DFT results

Compound & Symmetry & Functional & Result \\
\hline
Rb2KF6 (rubidium potassium fluoride) & No. 6 & r²SCAN shifted to the HSE06 gap & long-wavelength refractive index 1.53; electronic dielectric constant 2.35; index of refraction at 589 nm 1.59; birefringence in the long-wavelength limit 0.508; birefringence Δn at 589 nm 0.630; direct-transition absorption onset at α = 1 × 10⁴ cm⁻¹ 3.98 eV \\
CeSb2 (cerium antimonide) & No. 64 & r²SCAN+rVV10 & Ce 5d electron count per atom (filled states) 2.2; centroid of the occupied Ce 5d PDOS (E_F = 0) -2.49 eV; Ce 4f electron count per atom (filled states) 1.1; centroid of the occupied Ce 4f PDOS (E_F = 0) -0.35 eV; Sb 5s electron count per atom (filled states) 1.6; centroid of the occupied Sb 5s PDOS (E_F = 0) -9.02 eV \\
Cl4 Na2 O2 U1 & No. 12 & r²SCAN+rVV10 & Na-site V_zz -0.159 ×10²¹ V/m²; sodium electric field gradient (EFG) asymmetry parameter 0.85; modulus of the sodium nuclear quadrupole coupling e²Qq/h 0.400 MHz; highest zero-field quadrupole resonance frequency of the Na nuclei 0.223 MHz; U-site V_zz 71.7 ×10²¹ V/m²; uranium electric field gradient (EFG) asymmetry parameter 0.22 \\
RbK2Rh3F12 & R-3m & r²SCAN + SOC & valence-band spin splitting Δ_v 0.00 meV; valence-band linear Rashba/Dresselhaus spin-splitting coefficient 0.00 eV Å; spin splitting Δ_CB 0.00 meV; k-linear conduction-band spin-splitting coefficient 0.00 eV Å \\